r2SCAN+rVV10 with independent particles and HSE06's gap gives the strontium tin telluride Sr<sub>19</sub>Sn<sub>5</sub>Te<sub>24</sub> in Pm (gap: HSE06, wavelength: 589, thickness: 500) a polarization-dependent absorption edge shift of 1.15 eV, a linear absorption coefficient at a wavelength of 589 nm of 9.01 per μm, a maximum theoretical power conversion efficiency (PCE) of a solar absorber layer 500 nm thick of 30.1 % and an ε<sub>∞</sub> (IPA) of 7.80. r2SCAN+rVV10 with independent particles and HSE06's gap predicts that ZnBa<sub>2</sub>O<sub>2</sub>I<sub>2</sub> in C2/m (gap: HSE06, wavelength: 589, thickness: 500) has a polarization-dependent absorption edge shift of 0.21 eV, a linear absorption coefficient at a wavelength of 589 nm of 0.00 per μm, an ε<sub>∞</sub> (IPA) of 4.04 and an Abbe coefficient of 26.2. r2SCAN with independent particles and HSE06's gap predicts that rubidium metatitanate in Cmcm (gap: HSE06, wavelength: 589, thickness: 500) has a polarization-dependent absorption edge shift of 0.87 eV, a linear absorption coefficient at a wavelength of 589 nm of 0.00 per μm, an ε<sub>∞</sub> (IPA) of 3.25 and an Abbe coefficient of 37.3. r2SCAN+rVV10 with independent particles and G0W0's gap predicts that the potassium strontium tin antimonide KSr<sub>3</sub>SnSb in Pmc2<sub>1</sub> (gap: G0W0, wavelength: 1064, thickness: 500) has a polarization-dependent absorption edge shift of 0.56 eV, a linear absorption coefficient at a wavelength of 1064 nm of 3.57 per μm, a maximum theoretical power conversion efficiency (PCE) of a solar absorber layer 500 nm thick of 20.0 % and an ε<sub>∞</sub> (IPA) of 11.17. r2SCAN with independent particles and HSE06's gap predicts that NbOI3 in C2 has a polarization-dependent absorption edge shift of 0.12 eV. r2SCAN+rVV10 with independent particles and HSE06's gap predicts that CaGe<sub>2</sub>S<sub>5</sub> in Fd-3m has a polarization-dependent absorption edge shift of 0.00 eV and a linear absorption coefficient at a wavelength of 589 nm of 0.00 per μm. r2SCAN+rVV10 with independent particles and G0W0's gap predicts that Cs2SCl5 in P4/mmm (gap: G0W0, wavelength: 589, thickness: 500) has a polarization-dependent absorption edge shift of 0.34 eV, a linear absorption coefficient at a wavelength of 589 nm of 0.00 per μm, a maximum theoretical power conversion efficiency (PCE) of a solar absorber layer 500 nm thick of 7.7 % and an ε<sub>∞</sub> (IPA) of 4.19. r2SCAN with independent particles and HSE06's gap gives InGa3Se6 in P1 (gap: HSE06, wavelength: 1550, thickness: 500) a polarization-dependent absorption edge shift of 0.61 eV, a linear absorption coefficient at a wavelength of 1550 nm of 0.00 per μm, a maximum theoretical power conversion efficiency (PCE) of a solar absorber layer 500 nm thick of 20.0 % and an ε<sub>∞</sub> (IPA) of 6.81. r2SCAN with independent particles and HSE06's gap predicts that the cesium tin bromide Cs<sub>3</sub>Sn<sub>2</sub>Br<sub>9</sub> in P3m1 (gap: HSE06, wavelength: 589, thickness: 50) has a polarization-dependent absorption edge shift of 0.01 eV, a linear absorption coefficient at a wavelength of 589 nm of 14.72 per μm, a maximum theoretical power conversion efficiency (PCE) of a solar absorber layer 50 nm thick of 16.3 % and an ε<sub>∞</sub> (IPA) of 4.47. r2SCAN with independent particles and HSE06's gap gives CaSeBr in P2<sub>1</sub>/c a polarization-dependent absorption edge shift of 1.71 eV. r2SCAN with independent particles and HSE06's gap predicts that ordered GeI<sub>0.5</sub>Cl<sub>1.5</sub> in Cm (gap: HSE06, wavelength: 589, thickness: 500) has a polarization-dependent absorption edge shift of 2.31 eV, a maximum theoretical power conversion efficiency (PCE) of a solar absorber layer 500 nm thick of 29.2 % and an ε<sub>∞</sub> (IPA) of 4.32. r2SCAN with independent particles and HSE06's gap predicts that Na2SnI4 in Fmmm (gap: HSE06, wavelength: 589, thickness: 500) has a polarization-dependent absorption edge shift of 0.61 eV, a linear absorption coefficient at a wavelength of 589 nm of 0.00 per μm, a maximum theoretical power conversion efficiency (PCE) of a solar absorber layer 500 nm thick of 10.5 % and an ε<sub>∞</sub> (IPA) of 4.99. r2SCAN with independent particles and HSE06's gap gives AsSeBr in P2<sub>1</sub>/m a polarization-dependent absorption edge shift of 0.27 eV. r2SCAN with independent particles and HSE06's gap gives BaTeS<sub>2</sub> in P-42<sub>1</sub>m (gap: HSE06, wavelength: 589, thickness: 500) a polarization-dependent absorption edge shift of 0.12 eV, a linear absorption coefficient at a wavelength of 589 nm of 0.04 per μm, a maximum theoretical power conversion efficiency (PCE) of a solar absorber layer 500 nm thick of 12.8 % and an ε<sub>∞</sub> (IPA) of 7.46. r2SCAN with independent particles and HSE06's gap predicts that RhSbAs in P2<sub>1</sub>/c (gap: HSE06, wavelength: 589, thickness: 500) has a polarization-dependent absorption edge shift of 0.22 eV, a linear absorption coefficient at a wavelength of 589 nm of 32.19 per μm, a maximum theoretical power conversion efficiency (PCE) of a solar absorber layer 500 nm thick of 16.3 % and an ε<sub>∞</sub> (IPA) of 23.35. r2SCAN+rVV10 with independent particles and HSE06's gap predicts that cesium dibromochloride in P2/m (gap: HSE06, wavelength: 589, thickness: 500) has a polarization-dependent absorption edge shift of 3.83 eV, a linear absorption coefficient at a wavelength of 589 nm of 0.00 per μm, a maximum theoretical power conversion efficiency (PCE) of a solar absorber layer 500 nm thick of 2.1 %, an ε<sub>∞</sub> (IPA) of 4.20 and an Abbe coefficient of 6.6. r2SCAN+rVV10 with independent particles and G0W0's gap predicts that Ba3SrTa2O9 in P63/m (gap: G0W0, wavelength: 233, thickness: 500) has a polarization-dependent absorption edge shift of 0.19 eV, a linear absorption coefficient at a wavelength of 233 nm of 0.00 per μm, an ε<sub>∞</sub> (IPA) of 3.57 and an Abbe coefficient of 49.3. r2SCAN+rVV10 with independent particles and HSE06's gap predicts that cesium iodate in R3m (gap: HSE06, wavelength: 589, thickness: 500) has a polarization-dependent absorption edge shift of 0.33 eV, a linear absorption coefficient at a wavelength of 589 nm of 0.00 per μm, a maximum theoretical power conversion efficiency (PCE) of a solar absorber layer 500 nm thick of 0.0 %, an ε<sub>∞</sub> (IPA) of 3.59 and an Abbe coefficient of 25.5. r2SCAN with independent particles and G0W0's gap predicts that Ba3LuSb2O9 in Immm (gap: G0W0, wavelength: 297, thickness: 500) has a polarization-dependent absorption edge shift of 0.55 eV, a linear absorption coefficient at a wavelength of 297 nm of 17.90 per μm, an ε<sub>∞</sub> (IPA) of 4.20 and an Abbe coefficient of 21.1. r2SCAN with independent particles and G0W0's gap gives the sodium calcium tin antimonide NaCa<sub>3</sub>SnSb in Pmn2<sub>1</sub> (gap: G0W0, wavelength: 700, thickness: 500) a polarization-dependent absorption edge shift of 0.47 eV, a linear absorption coefficient at a wavelength of 700 nm of 4.54 per μm, a maximum theoretical power conversion efficiency (PCE) of a solar absorber layer 500 nm thick of 30.9 % and an ε<sub>∞</sub> (IPA) of 10.21. r2SCAN with independent particles and G0W0's gap gives the lithium tantalum molybdenum oxide LiTaMoO<sub>6</sub> in P31c (gap: G0W0, wavelength: 285, thickness: 500) a polarization-dependent absorption edge shift of 0.02 eV, a linear absorption coefficient at a wavelength of 285 nm of 40.34 per μm, an ε<sub>∞</sub> (IPA) of 5.86 and an Abbe coefficient of 14.8. r2SCAN+D4 with independent particles and HSE06's gap gives orthorhombic germanium monosulfide a polarization-dependent absorption edge shift of 0.61 eV. r2SCAN with independent particles and G0W0's gap gives orthorhombic CaTiO3 in Pnma (gap: G0W0, wavelength: 589, thickness: 500) a polarization-dependent absorption edge shift of 0.01 eV, a linear absorption coefficient at a wavelength of 589 nm of 0.00 per μm, an ε<sub>∞</sub> (IPA) of 4.83 and an Abbe coefficient of 22.0. In the lab, it shows an electronic permittivity of 6.3 (perovskite). r2SCAN with independent particles and HSE06's gap gives the rubidium tungsten molybdenum oxide Rb<sub>6</sub>W<sub>2</sub>MoO<sub>12</sub> in C2/m (gap: HSE06, wavelength: 500, thickness: 500) a polarization-dependent absorption edge shift of 0.01 eV, a linear absorption coefficient at a wavelength of 500 nm of 0.00 per μm, an ε<sub>∞</sub> (IPA) of 2.91 and an Abbe coefficient of 42.0.